Ag3SbTe4 (#31) | r²SCAN+rVV10 | electronic density of states at the Fermi level N(E_F): 0.029 per eV per atom
Rh5Cu (Cm) | DFT-r2SCAN | electronic density of states at the Fermi level N(E_F): 1.40 per eV per atom
Rh5Zn2GaB2 (P4/mbm) | DFT-r2SCAN | electronic density of states at the Fermi level N(E_F): 0.24 per eV per atom
AcIrZn (#194) | DFT-r2SCAN | electronic density of states at the Fermi level N(E_F): 0.56 per eV per atom
Fe2Ni3Pt3 (Pmmm) | DFT-r2SCAN | electronic density of states at the Fermi level N(E_F): 0.56 per eV per atom
FeRh4Zn2In (#123) | DFT-r2SCAN | electronic density of states at the Fermi level N(E_F): 0.35 per eV per atom
Tl7SbH12 (#6) | DFT-r2SCAN | electronic density of states at the Fermi level N(E_F): 0.18 per eV per atom
GdIn (#123) | DFT-r2SCAN | electronic density of states at the Fermi level N(E_F): 0.60 per eV per atom
Sr3AgAu2 (#65) | DFT-r2SCAN | electronic density of states at the Fermi level N(E_F): 0.73 per eV per atom
ZrCoAl5 (P4/mmm) | DFT-r2SCAN | electronic density of states at the Fermi level N(E_F): 0.29 per eV per atom
ZrRh2In2 (#164) | DFT-r2SCAN | electronic density of states at the Fermi level N(E_F): 0.65 per eV per atom
Mg16CuAl12 (#8) | DFT-r2SCAN | electronic density of states at the Fermi level N(E_F): 0.30 per eV per atom
Pd7Bi2 (#136) | DFT-r2SCAN | electronic density of states at the Fermi level N(E_F): 0.50 per eV per atom
CoZn5 (#65) | DFT-r2SCAN | electronic density of states at the Fermi level N(E_F): 0.28 per eV per atom
ErFe4Ge2 (#136) | DFT-r2SCAN | electronic density of states at the Fermi level N(E_F): 0.49 per eV per atom
Mg2IrSn2 (#12) | DFT-r2SCAN | electronic density of states at the Fermi level N(E_F): 0.36 per eV per atom